{"formula": "otherwise Br-covered Si(001)-2×1", "case": "reaction SiH3CH3(g) → SiH2CH3* + H* (dissociative adsorption) at the two atoms of one dimer (bare Si and bare Si), 2.36 nm² cell", "xc": "HSE06-D3(BJ)//r2SCAN+rVV10 with a CCSD(T) cluster correction", "remark": "r2SCAN+rVV10 missed its lab check on barriers", "ΔE‡ (from the adsorbed state) [eV]": 0.39, "TS energy vs. separated reactants [eV]": -0.37, "backward reaction barrier [eV]": 2.11}
{"formula": "OH-terminated α-cristobalite SiO2(101), 4.9 single SiOH/nm²", "case": "reaction O-Hf(C5H5)(NMe2)2* + HCOOH → O-Hf(C5H5)(NMe2)(O2CH)* + HNMe2 (co-reactant's ligand exchange; following O-H* + HfCp(NMe2)3 → O-Hf(C5H5)(NMe2)2* + HNMe2; the grafted Hf is bonded to one O of the surface), 1.63 nm² cell", "xc": "rev-vdW-DF2//r2SCAN+rVV10", "remark": "r2SCAN+rVV10 missed its lab check on barriers", "ΔE‡ (from the adsorbed state) [eV]": 0.08, "TS energy vs. separated reactants [eV]": -0.29, "energy barrier of the reverse surface reaction, from adsorbed products [eV]": 0.95, "overall barrier height, largest energy difference between any state and a later, higher one, counting desorption [eV]": 0.49}